DFT-r2SCAN run on Mg6Sb3As (space group R-3m, rhombohedral) finished: electron band mass = 0.26 m_0
DFT (LDA) run on CdCl2 (space group R-3m, rhombohedral), free-standing 2D crystal, 1L finished: cleavage energy = 0.17 J/m²
SevenNet-l3i5 (machine-learned potential) run on Lu2AlGaB8 (space group Amm2, orthorhombic) finished: speed of sound (shear waves, polycrystal) = 3.706 km s⁻¹, Debye temperature derived from elastic moduli = 570.3 K
SevenNet-l3i5 (machine-learned potential) run on L12 AuCu3 (111) (space group Pm-3m, cubic), film thickness 6.5 Å finished: surface energy = 1.09 J/m²
rVV10 run on In2SbBi (space group P4mm, tetragonal), free-standing 2D crystal, 1L (remark: doubtful) finished: average DOS within approximately ±0.2 eV of the Fermi level = 0.363 states/eV per atom
HSE06@PBE run on Si (110), 11.6 Å film with H-terminated surfaces finished: calculated Eg = 1.62 eV; vs observed: bulk Si (cubic, Fd-3m): band gap = 1.12 eV (298 K)
DFT (LDA) run on GeSi3 (space group P3m1, trigonal) finished: calculated max. energy gap near EF = 0.242 eV, calculated energy gap between occupied and unoccupied states = 0.242 eV
DFT-PBE run on E-phase TiNiSi (001), film thickness 14.1 Å finished: work function Φ = 3.87 eV
MACE-MPA-0+D3(BJ) (machine-learned potential) run on In2GaSe2S (space group Cm, monoclinic), free-standing 2D crystal, 1L finished: cleavage energy = 0.28 J/m²
revPBE+D3(BJ) run on AlBAs2 (11-20) (space group R3m, rhombohedral), film thickness 7.4 Å finished: electron affinity (EA) = 4.29 eV
DFT-PBE run on YScCl6 (space group R3, rhombohedral), free-standing 2D crystal, 2 layers thick (remark: doubtful: the reference from which the result counts may be unsound) finished: electron affinity (EA) = 4.26 eV
DFT-PBEsol run on FeNiB2 (space group Amm2, orthorhombic), neutral missing Fe atom, cell size N_atoms = 24 finished: average outward displacement of the defect's nearest neighbors = -0.001 Å, largest displacement of a host atom = 0.094 Å
MACE-MPA-0 (machine-learned potential) run on Re3MoSb2S4 (space group Pm, monoclinic) finished: bulk modulus B = 73 GPa
PET-MAD-S 1.6 (machine-learned potential) run on phi-AgIn2 (space group I4/mcm), (101) surface, 8.7 Å film finished: surface energy = 0.55 J/m²
DFT-PBE run on Hf3CoPd2Ge3 (010) (space group Amm2, orthorhombic), film thickness 17.7 Å finished: surface energy = 1.94 J/m²
MACE-MPA-0 (machine-learned potential) run on CaZn2AsSb (space group P3m1, trigonal) finished: elastic stiffness c44 = 15.85 GPa, Voigt-Reuss-Hill Poisson ratio ν_VRH = 0.311, polycrystalline longitudinal elastic wave velocity vl = 3.865 km s⁻¹, speed of sound (shear waves, polycrystal) = 2.023 km s⁻¹, Debye temperature derived from elastic moduli = 234.0 K
DFT-PBE run on CdZnSSe (space group R3m), (11-20) surface, 6.0 Å film (remark: doubtful: it includes the strain energy of another functional's geometry) finished: surface energy = 0.32 J/m²
DFT-PBEsol run on Fe2CoNiB2 (110) (space group Fmm2, orthorhombic), film thickness 7.1 Å finished: average DOS within approximately ±0.2 eV of the Fermi level = 0.825 states/eV per atom, spin polarization P close to the Fermi level = -40.83 %, highest spin magnetic moment among all atomic sites = 2.535 μB
DFT-r2SCAN run on CaPdBr6 (space group R-3, rhombohedral), Pd-site Ir, substituted fraction x = 1/4 (remark: doubtful: it includes the strain energy of another functional's geometry) finished: energy of substitution = -0.02 eV
PBE+D3(BJ) run on CuBr2 (space group C2/m, monoclinic), free-standing 2D crystal, 3 layers thick finished: cleavage energy = 0.31 J/m²
DFT-PBE run on Hf4ZrN5 (010) (space group Immm, orthorhombic), film thickness 9.1 Å finished: surface energy = 1.50 J/m²
DFT-PBEsol run on HfZrO4 (space group Pmmn), (010) surface, 8.9 Å film finished: surface energy = 1.57 J/m²
CHGNet 0.3.0 (machine-learned potential) run on ZnNi3TiSiO8 (space group R3m, rhombohedral) finished: bulk modulus B = 136 GPa
MACE-MPA-0 (machine-learned potential) run on Si2CGe (space group R3m) finished: atomic volume = 15.7 Å3/atom
DFT-PBEsol run on ZrCuSi2 (100) (space group P4/nmm, tetragonal), film thickness 5.5 Å finished: average DOS within approximately ±0.2 eV of the Fermi level = 0.566 states/eV per atom
AM05 run on Fe2CoNi (space group P4/mmm), (110) surface, 8.1 Å film (remark: doubtful: the cells may differ in a second way, such as a distortion that only some of them made, so their differences needn't come from the stated change) finished: work function Φ = 4.51 eV
DFT (LDA) run on L10 CoNi (110), film thickness 6.9 Å (remark: doubtful: it includes the strain energy of another functional's geometry) finished: surface energy = 3.05 J/m²
PBEsol+D3(BJ) run on KNaIn2Te4 (space group I422, tetragonal) finished: electron band mass = 0.26 m_0
rev-vdW-DF2 run on LaPd2Sb2 (100) (space group P4/nmm, tetragonal), film thickness 9.3 Å finished: average DOS within approximately ±0.2 eV of the Fermi level = 0.551 states/eV per atom
rev-vdW-DF2 run on TiSn2Se6 (space group P-3m1, trigonal), neutral missing Ti atom, 36-atom supercell, elemental reference states (remark: doubtful: it includes the strain energy of another functional's geometry) finished: defect formation energy = 4.73 eV
DFT-PBE run on SnPtSe4 (space group Imma, orthorhombic), Pt-site In, substituted fraction x = 1/4 finished: energy of substitution = 0.42 eV
SevenNet-0 (machine-learned potential) run on MgZnCdO3 (space group Cm, monoclinic) finished: bulk modulus B = 112 GPa